{"compound": "Ba12Sr4Ca7Mo8O48B", "space_group": "P1", "method": "hybrid DFT (HSE06)", "volume [A^3/atom]": 15}
{"compound": "Zn2Pt5Ge", "space_group": "Pbam", "method": "DFT (r2SCAN)", "volume [A^3/atom]": 15}